Simulation summary

Formula & System & Theory & Remark & Result \\
\hline
solid Nb(acac)(OMe)3Cl & molecular crystal, orthorhombic, Pbca, Z = 8 & r²SCAN+rVV10//rev-vdW-DF2 & the same calculation in rev-vdW-DF2 missed its lab check on differences between like compounds & sublimation energy at 0 K without ZPE 134.1 kJ/mol; ΔH_sub(298 K) estimated as ΔE_static − 2RT 129.1 kJ/mol \\
solid Zn(C5H14N2)Cl2 (SMILES of C5H14N2: CN(C)CCCN) & molecular crystal, sp. gr. P21/c, Z(primitive) = 8 & r²SCAN+rVV10//rev-vdW-DF2 & the same calculation in rev-vdW-DF2 missed its lab check on differences between like compounds & sublimation energy at 0 K without ZPE 154.3 kJ/mol; ΔH_sub(298 K) estimated as ΔE_static − 2RT 149.4 kJ/mol \\
solid Sb4O6 (SMILES [O]1[Sb]2[O][Sb]3[O][Sb]1[O][Sb]([O]2)[O]3) & molecular crystal, space group Fd-3m, 2 formula units per primitive cell & r²SCAN+rVV10//rev-vdW-DF2 & the same calculation in rev-vdW-DF2 missed its lab check on differences between like compounds & sublimation energy at 0 K without ZPE 229.3 kJ/mol; heat of sublimation at 298 K 226.0 kJ/mol \\
solid C15H30N3S6Sb (SMILES CCN(CC)C(=S)[S][Sb]([S]C(=S)N(CC)CC)[S]C(=S)N(CC)CC) & molecular solid, space group P21/c, 4 f.u. per primitive cell, ordered approximation to the disordered crystal & r²SCAN+rVV10//rev-vdW-DF2 & the same calculation in rev-vdW-DF2 missed its lab check on differences between like compounds & sublimation energy at 0 K without ZPE 199.2 kJ/mol; ΔH_sub(298 K) estimated as ΔE_static − 2RT 194.3 kJ/mol \\
sublimation 1/2 Ga2(mmp)2(Me)4(s) → GaC7H17O2(g) & molecular solid, space group: P21/c, formula units per primitive cell: 2, packing: hypothetical, from the In analog & r²SCAN-D4//rev-vdW-DF2 & the same calculation in rev-vdW-DF2 missed its lab check on differences between like compounds & sublimation energy at 0 K without ZPE 127.8 kJ/mol; heat of sublimation at 298 K 121.5 kJ/mol \\
solid Ba(C12H26O6)(hfac)2 (C12H26O6 has SMILES COCCOCCOCCOCCOCCOC) & molecular crystal, sp. gr. C2/c, Z(primitive) = 4 & r²SCAN-D4//rev-vdW-DF2 & the same calculation in rev-vdW-DF2 missed its lab check on differences between like compounds & sublimation energy at 0 K without ZPE 148.4 kJ/mol; ΔH_sub(298 K) estimated as ΔE_static − 2RT 143.5 kJ/mol; change in D4 dispersion energy on sublimation (static, gas minus crystal) 94.0 kJ/mol \\
solid Mo(C5H5)(CF3)(CO)3 (CF3 has SMILES F[C-](F)F) & molecular crystal, space group P1, 1 formula unit per primitive cell & rev-vdW-DF2 & this method missed its lab check on differences between like compounds; this functional's sublimation energies depend on the pseudopotentials & sublimation energy at 0 K without ZPE 94.7 kJ/mol; heat of sublimation at 298 K 89.7 kJ/mol; E(unrelaxed isolated molecule) − E(crystal per molecule) 97.0 kJ/mol; negative of the intramolecular strain energy in the crystal -2.3 kJ/mol \\
solid Ga(C4H11N)(Me)Cl2 (C4H11N has SMILES CC(C)(C)N) & molecular crystal, space group P212121, 4 formula units per primitive cell, hypothetical packing copied from the Al analogue & r²SCAN+rVV10//rev-vdW-DF2 & the same calculation in rev-vdW-DF2 missed its lab check on differences between like compounds & sublimation energy at 0 K without ZPE 121.2 kJ/mol; heat of sublimation at 298 K 115.8 kJ/mol \\
solid Zr(C7H14NO)4 (C7H14NO has SMILES CC(C)N=C([O-])C(C)C) & molecular crystal, sp. gr. P-1, Z(primitive) = 4 & rev-vdW-DF2 & this method missed its lab check on differences between like compounds; this functional's sublimation energies depend on the pseudopotentials & sublimation energy at 0 K without ZPE 158.7 kJ/mol; ΔH_sub(298 K) estimated as ΔE_static − 2RT 153.8 kJ/mol; E(unrelaxed isolated molecule) − E(crystal per molecule) 172.8 kJ/mol; negative of the intramolecular strain energy in the crystal -14.1 kJ/mol \\
solid Ru(C9H15O2)3 (C9H15O2 has SMILES CCCCC(C(C)=O)=C(C)[O-]) & molecular solid, space group: P-1, formula units per primitive cell: 2, packing: hypothetical, from the Co analog & rev-vdW-DF2 & this method missed its lab check on differences between like compounds; this functional's sublimation energies depend on the pseudopotentials & sublimation energy at 0 K without ZPE 204.9 kJ/mol; ΔH_sub(298 K) estimated as ΔE_static − 2RT 199.9 kJ/mol; E(unrelaxed isolated molecule) − E(crystal per molecule) 224.3 kJ/mol; negative of the intramolecular strain energy in the crystal -19.5 kJ/mol \\
solid Ru(C12H12) (C12H12 has SMILES c1c[cH-]c(CCc2ccc[cH-]2)c1) & molecular crystal, space group Pbca, 8 formula units per primitive cell, hypothetical packing copied from the Fe analogue & PBE0-D4//rev-vdW-DF2 & the same calculation in rev-vdW-DF2 missed its lab check on differences between like compounds & sublimation energy at 0 K without ZPE 83.1 kJ/mol; ΔH_sub(298 K) estimated as ΔE_static − 2RT 78.1 kJ/mol; change in D4 dispersion energy on sublimation (static, gas minus crystal) 87.1 kJ/mol \\
sublimation Ga2(C7H17N2)2Cl2H2(s) → Ga2(C7H17N2)2Cl2H2(g) (C7H17N2 has SMILES CN(C)CC(C)(C)C[NH-]) & molecular crystal, sp. gr. P21/c, Z(primitive) = 2 & r²SCAN+rVV10//rev-vdW-DF2 & the same calculation in rev-vdW-DF2 missed its lab check on differences between like compounds & sublimation energy at 0 K without ZPE 158.4 kJ/mol; ΔH_sub(298 K) estimated as ΔE_static − 2RT 153.4 kJ/mol \\
sublimation Ga2(C5H8N3)2(Me)4(s) → Ga2(C5H8N3)2(Me)4(g) (C5H8N3 has SMILES C1CN2CC[N-]C2=N1) & ordered P-1 representation of a disordered molecular crystal, 2-formula-unit primitive cell, hypothetically packed as in the analogous Al compound & r²SCAN+rVV10//rev-vdW-DF2 & the same calculation in rev-vdW-DF2 missed its lab check on differences between like compounds & sublimation energy at 0 K without ZPE 151.8 kJ/mol; ΔH_sub(298 K) estimated as ΔE_static − 2RT 146.9 kJ/mol \\
sublimation Zn2(C7H12NS2)4(s) → Zn2(C7H12NS2)4(g) (C7H12NS2 has SMILES S=C([S-])N1CCCCCC1) & molecular crystal, sp. gr. P21/c, Z(primitive) = 2 & PBE0-D4//rev-vdW-DF2 & the same calculation in rev-vdW-DF2 missed its lab check on differences between like compounds & sublimation energy at 0 K without ZPE 257.6 kJ/mol; ΔH_sub(298 K) estimated as ΔE_static − 2RT 252.7 kJ/mol; change in D4 dispersion energy on sublimation (static, gas minus crystal) 265.7 kJ/mol \\
solid Zr(C16H34N2O2)2 (C16H34N2O2 has SMILES CN(CCN(C)CC([O-])C(C)(C)C)CC([O-])C(C)(C)C) & molecular solid, space group P-1, 2 f.u. per primitive cell, ordered approximation to the disordered crystal & r²SCAN-D4//rev-vdW-DF2 & the same calculation in rev-vdW-DF2 missed its lab check on differences between like compounds & sublimation energy at 0 K without ZPE 139.2 kJ/mol; ΔH_sub(298 K) estimated as ΔE_static − 2RT 134.3 kJ/mol; change in D4 dispersion energy on sublimation (static, gas minus crystal) 105.0 kJ/mol \\
solid Al(C14H28NSi3)(Et)2 (C14H28NSi3 has SMILES C[Si](C)(C)[C-]([Si](C)(C)C)[Si](C)(C)c1ccccn1) & molecular crystal, sp. gr. P-1, Z(primitive) = 2 & r²SCAN-D4//rev-vdW-DF2 & the same calculation in rev-vdW-DF2 missed its lab check on differences between like compounds & sublimation energy at 0 K without ZPE 123.8 kJ/mol; ΔH_sub(298 K) estimated as ΔE_static − 2RT 118.8 kJ/mol; change in D4 dispersion energy on sublimation (static, gas minus crystal) 83.1 kJ/mol \\
solid C6H18SSi2 (SMILES C[Si](C)(C)S[Si](C)(C)C) & molecular crystal, sp. gr. C2/c, Z(primitive) = 2 & r²SCAN+rVV10//rev-vdW-DF2 & the same calculation in rev-vdW-DF2 missed its lab check on differences between like compounds & sublimation energy at 0 K without ZPE 74.2 kJ/mol; heat of sublimation at 298 K 69.7 kJ/mol \\
sublimation Al2(NHtBu)2Cl4(s) → Al2(NHtBu)2Cl4(g) & molecular solid, space group: P21/c, formula units per primitive cell: 2, packing: hypothetical, from the Ga analog & r²SCAN-D4//rev-vdW-DF2 & the same calculation in rev-vdW-DF2 missed its lab check on differences between like compounds & sublimation energy at 0 K without ZPE 105.5 kJ/mol; heat of sublimation at 298 K 101.6 kJ/mol; change in D4 dispersion energy on sublimation (static, gas minus crystal) 64.1 kJ/mol \\
solid Hf(C8H13O3)4 (C8H13O3 has SMILES CC([O-])=CC(=O)OC(C)(C)C) & molecular solid, space group: I41/a, formula units per primitive cell: 2, packing: hypothetical, from the Zr analog & PBE0-D4//rev-vdW-DF2 & the same calculation in rev-vdW-DF2 missed its lab check on differences between like compounds & sublimation energy at 0 K without ZPE 165.9 kJ/mol; heat of sublimation at 298 K 161.6 kJ/mol; change in D4 dispersion energy on sublimation (static, gas minus crystal) 184.0 kJ/mol \\
solid C8H28N8Si (SMILES CN(C)N[Si](NN(C)C)(NN(C)C)NN(C)C) & molecular crystal, sp. gr. P2/c, Z(primitive) = 4 & r²SCAN-D4//rev-vdW-DF2 & the same calculation in rev-vdW-DF2 missed its lab check on differences between like compounds & sublimation energy at 0 K without ZPE 117.9 kJ/mol; ΔH_sub(298 K) estimated as ΔE_static − 2RT 112.9 kJ/mol; change in D4 dispersion energy on sublimation (static, gas minus crystal) 66.0 kJ/mol \\
solid CH3BCl5NSi (SMILES CN(B(Cl)Cl)[Si](Cl)(Cl)Cl) & molecular crystal, sp. gr. P21/m, Z(primitive) = 2 & r²SCAN-D4//rev-vdW-DF2 & the same calculation in rev-vdW-DF2 missed its lab check on differences between like compounds & sublimation energy at 0 K without ZPE 72.4 kJ/mol; heat of sublimation at 298 K 67.6 kJ/mol; change in D4 dispersion energy on sublimation (static, gas minus crystal) 45.6 kJ/mol \\
solid Ru(C13H19)2 (C13H19 has SMILES C=C(C)[CH-]C1=CCC2CC1C2(C)C) & molecular crystal, space group P21, 2 formula units per primitive cell, hypothetical packing copied from the Fe analogue & PBE0-D4//rev-vdW-DF2 & the same calculation in rev-vdW-DF2 missed its lab check on differences between like compounds & sublimation energy at 0 K without ZPE 111.0 kJ/mol; ΔH_sub(298 K) estimated as ΔE_static − 2RT 106.1 kJ/mol; change in D4 dispersion energy on sublimation (static, gas minus crystal) 135.4 kJ/mol \\
sublimation of Ir4F20 & molecular solid, space group: P21/c, formula units per primitive cell: 2, packing: hypothetical, from the Rh analog & rev-vdW-DF2 & this method missed its lab check on differences between like compounds; this functional's sublimation energies depend on the pseudopotentials & sublimation energy at 0 K without ZPE 118.9 kJ/mol; heat of sublimation at 298 K 114.0 kJ/mol; E(unrelaxed isolated molecule) − E(crystal per molecule) 120.3 kJ/mol; negative of the intramolecular strain energy in the crystal -1.4 kJ/mol \\
the sublimation Al2(C5H10N)2H4(s) → Al2(C5H10N)2H4(g) (C5H10N has SMILES C1CC[N-]CC1) & molecular crystal, space group P21/c, 2 formula units per primitive cell & rev-vdW-DF2 & this method missed its lab check on differences between like compounds; this functional's sublimation energies depend on the pseudopotentials & sublimation energy at 0 K without ZPE 109.3 kJ/mol; heat of sublimation at 298 K 104.6 kJ/mol; E(unrelaxed isolated molecule) − E(crystal per molecule) 110.5 kJ/mol; negative of the intramolecular strain energy in the crystal -1.2 kJ/mol \\
the sublimation Sn3(Me)6S3(s) → Sn3(Me)6S3(g) & molecular crystal, space group P21/c, 8 formula units per primitive cell & rev-vdW-DF2 & this method missed its lab check on differences between like compounds; this functional's sublimation energies depend on the pseudopotentials & sublimation energy at 0 K without ZPE 117.8 kJ/mol; ΔH_sub(298 K) estimated as ΔE_static − 2RT 112.8 kJ/mol; E(unrelaxed isolated molecule) − E(crystal per molecule) 128.3 kJ/mol; negative of the intramolecular strain energy in the crystal -10.5 kJ/mol \\
solid Rh(acac)3 & molecular crystal, space group P21/c, 4 formula units per primitive cell, hypothetical packing copied from the Cr analogue & rev-vdW-DF2 & this method missed its lab check on differences between like compounds; this functional's sublimation energies depend on the pseudopotentials & sublimation energy at 0 K without ZPE 147.3 kJ/mol; heat of sublimation at 298 K 140.5 kJ/mol; E(unrelaxed isolated molecule) − E(crystal per molecule) 154.6 kJ/mol; negative of the intramolecular strain energy in the crystal -7.3 kJ/mol \\
sublimation 1/3 Al3(NMe2)3H6(s) → AlC2H8N(g) & molecular crystal, sp. gr. P21/c, Z(primitive) = 4 & r²SCAN-D4//rev-vdW-DF2 & the same calculation in rev-vdW-DF2 missed its lab check on differences between like compounds & sublimation energy at 0 K without ZPE 162.6 kJ/mol; heat of sublimation at 298 K 155.9 kJ/mol \\
sublimation Ir2(C3H3N2)2(CO)4(s) → Ir2(C3H3N2)2(CO)4(g) (C3H3N2 has SMILES c1cn[n-]c1) & molecular crystal, space group Pnma, 4 formula units per primitive cell, hypothetical packing copied from the Rh analogue & r²SCAN-D4//rev-vdW-DF2 & the same calculation in rev-vdW-DF2 missed its lab check on differences between like compounds & sublimation energy at 0 K without ZPE 116.2 kJ/mol; ΔH_sub(298 K) estimated as ΔE_static − 2RT 111.2 kJ/mol; change in D4 dispersion energy on sublimation (static, gas minus crystal) 74.0 kJ/mol \\
solid Hf(C5Me5)(CH6B)3 (CH6B has SMILES [BH3-]C) & molecular crystal, space group P43, 4 formula units per primitive cell, hypothetical packing copied from the Zr analogue & PBE0-D4//rev-vdW-DF2 & the same calculation in rev-vdW-DF2 missed its lab check on differences between like compounds & sublimation energy at 0 K without ZPE 94.8 kJ/mol; ΔH_sub(298 K) estimated as ΔE_static − 2RT 89.8 kJ/mol; change in D4 dispersion energy on sublimation (static, gas minus crystal) 106.2 kJ/mol \\
the sublimation In2(C6H9F3NO)2(Me)4(s) → In2(C6H9F3NO)2(Me)4(g) (C6H9F3NO has SMILES CC(C)(C)N=C([O-])C(F)(F)F) & molecular crystal, space group P21/c, 2 formula units per primitive cell, hypothetical packing copied from the Al analogue, an ordered model of a disordered crystal & r²SCAN-D4//rev-vdW-DF2 & the same calculation in rev-vdW-DF2 missed its lab check on differences between like compounds & sublimation energy at 0 K without ZPE 112.2 kJ/mol; ΔH_sub(298 K) estimated as ΔE_static − 2RT 107.3 kJ/mol; change in D4 dispersion energy on sublimation (static, gas minus crystal) 79.1 kJ/mol \\
solid C12H28GeO4 (SMILES CC(C)[O][Ge]([O]C(C)C)([O]C(C)C)[O]C(C)C) & molecular crystal, sp. gr. I41/a, Z(primitive) = 2 & r²SCAN-D4//rev-vdW-DF2 & the same calculation in rev-vdW-DF2 missed its lab check on differences between like compounds & sublimation energy at 0 K without ZPE 93.7 kJ/mol; heat of sublimation at 298 K 89.6 kJ/mol; change in D4 dispersion energy on sublimation (static, gas minus crystal) 63.5 kJ/mol \\
sublimation 1/2 Ga2(C8H14BO)2(Me)4(s) → GaBC10H20O(g) (C8H14BO has SMILES [O-]B1C2CCCC1CCC2) & molecular crystal, space group Ibam, 2 formula units per primitive cell & rev-vdW-DF2 & this method missed its lab check on differences between like compounds; this functional's sublimation energies depend on the pseudopotentials & sublimation energy at 0 K without ZPE 172.1 kJ/mol; ΔH_sub(298 K) estimated as ΔE_static − 2RT 167.1 kJ/mol \\